Simulation summary

At the r2SCAN meta-GGA level, heavily doped SiGe (F-43m) with 1.56% substitution of Si by S ([S] = 3.7×10²⁰ cm⁻³) (long-range-ordered alloy, periodic impurities in the neutral charge state, lattice vectors from r2SCAN before doping, defect point group -43m, SOC off) (remark: not checked against measurements; another form is close in energy, and other methods may prefer it; its carriers are neither clearly free nor bound) shows an Ec(L) − E_CBM in the undoped host of 0.421 eV.
According to HSE06 on r2SCAN geometries, the F-43m phase of ZnTe with Cl-for-Te substitution at 6.25% of the Te positions (doping level 1.1×10²¹ cm⁻³) (periodic dopant array, charge state q = 0, cell fixed to the undoped r2SCAN+rVV10 lattice, no SOC) (remark: not checked against measurements) has an Ec(L) − E_CBM in the undoped host of 0.398 eV and a change with doping in the height of the L valley above the conduction band edge of 0.329 eV.
According to r2SCAN meta-GGA, heavily doped GaSb (F-43m) with 1.56% substitution of Ga by Sn ([Sn] = 2.7×10²⁰ cm⁻³) (periodic dopant array, charge state q = 0, cell fixed to the undoped r2SCAN+rVV10 lattice, no SOC) (remark: not checked against measurements) has an Ec(L) − E_CBM in the undoped host of 0.194 eV, a change with doping in the height of the L valley above the conduction band edge of -0.001 eV, a height of the valley at 0.81 of the Γ-to-X distance above the bottom of the conduction band in the pure host of 0.558 eV and an energy shift upon doping of the conduction valley at 0.81 of the Γ–X distance, measured from the band edge of -0.014 eV.
According to HSE06 on r2SCAN geometries, the F-43m phase of GaP with C-for-Ga substitution at 6.25% of the Ga positions (doping level 1.5×10²¹ cm⁻³) (non-SOC calculation, ordered array of neutral impurities, host at its undoped r2SCAN lattice constants) (remark: not checked against measurements) has an Ec(L) − E_CBM in the undoped host of 0.238 eV and a CBM-referenced Gamma-valley energy of the dopant-free host of 0.505 eV.
At the r2SCAN meta-GGA level, the F-43m phase of GaSb with C-for-Ga substitution at 6.25% of the Ga positions (doping level 1.1×10²¹ cm⁻³) (periodic dopant array, charge state q = 0, cell fixed to the undoped r2SCAN+rVV10 lattice, no SOC) (remark: not checked against measurements; its carriers are neither clearly free nor bound) shows an Ec(L) − E_CBM in the undoped host of 0.195 eV and a height of the valley at 0.81 of the Γ-to-X distance above the bottom of the conduction band in the pure host of 0.559 eV.
According to r2SCAN meta-GGA, the F-43m phase of GaSb with Zn-for-Ga substitution at 6.25% of the Ga positions (doping level 1.1×10²¹ cm⁻³) (periodic dopant array, charge state q = 0, cell fixed to the undoped r2SCAN+rVV10 lattice, no SOC) (remark: not checked against measurements) has an Ec(L) − E_CBM in the undoped host of 0.195 eV, a change with doping in the height of the L valley above the conduction band edge of -0.026 eV, a height of the valley at 0.81 of the Γ-to-X distance above the bottom of the conduction band in the pure host of 0.559 eV and an energy shift upon doping of the conduction valley at 0.81 of the Γ–X distance, measured from the band edge of -0.041 eV.
According to TASK on r2SCAN geometries, heavily doped ZnTe (F-43m) with 1.56% substitution of Zn by In ([In] = 2.8×10²⁰ cm⁻³) (periodic dopant array, charge state q = 0, cell fixed to the undoped r2SCAN+rVV10 lattice, no SOC) (remark: not checked against measurements) has an Ec(L) − E_CBM in the undoped host of 0.262 eV.
According to HSE06 on r2SCAN geometries, the F-43m phase of AlSb with Ge-for-Sb substitution at 6.25% of the Sb positions (doping level 1.1×10²¹ cm⁻³) (periodic dopant array, charge state q = 0, cell fixed to the undoped r2SCAN+rVV10 lattice, no SOC) (remark: not checked against measurements) has an Ec(L) − E_CBM in the undoped host of 0.191 eV, a change with doping in the height of the L valley above the conduction band edge of -0.013 eV, a CBM-referenced Gamma-valley energy of the dopant-free host of 0.524 eV and a conduction valley shift (EΓ − Ec)_doped − (EΓ − Ec)_undoped of -0.045 eV.
At the LAK on r2SCAN geometries level, heavily doped AlSb (F-43m) with 1.56% substitution of Sb by C ([C] = 2.7×10²⁰ cm⁻³) (periodic dopant array, charge state q = 0, cell fixed to the undoped r2SCAN+rVV10 lattice, no SOC) (remark: not checked against measurements) shows an Ec(L) − E_CBM in the undoped host of 0.216 eV, a change with doping in the height of the L valley above the conduction band edge of 0.054 eV, a CBM-referenced Gamma-valley energy of the dopant-free host of 0.706 eV and a conduction valley shift (EΓ − Ec)_doped − (EΓ − Ec)_undoped of 0.053 eV.
At the TASK on r2SCAN geometries level, heavily doped SiGe (F-43m) with 1.56% substitution of Si by Zn ([Zn] = 3.7×10²⁰ cm⁻³) (atomically ordered alloy, neutral dopants on a regular lattice, r2SCAN cell of the dopant-free crystal, SOC off) (remark: not checked against measurements) shows an Ec(L) − E_CBM in the undoped host of 0.541 eV and a change with doping in the height of the L valley above the conduction band edge of -0.009 eV.
At the LAK on r2SCAN geometries level, heavily doped GaP (F-43m) with 1.56% substitution of Ga by C ([C] = 3.9×10²⁰ cm⁻³) (non-SOC calculation, ordered array of neutral impurities, host at its undoped r2SCAN lattice constants) (remark: not checked against measurements) shows an Ec(L) − E_CBM in the undoped host of 0.229 eV, a change with doping in the height of the L valley above the conduction band edge of 0.054 eV and a CBM-referenced Gamma-valley energy of the dopant-free host of 0.660 eV.